Simulation summary

CrSiO₂F₂ (Cmcm, No. 63) / a learned potential, which relaxed it where DFT didn't / volume, as a learned potential alone relaxes it 12.69 Å³ per atom / formation energy, as a learned potential alone relaxes it -2.871 eV per atom / energy above rivals, as a learned potential alone relaxes it 56 meV per atom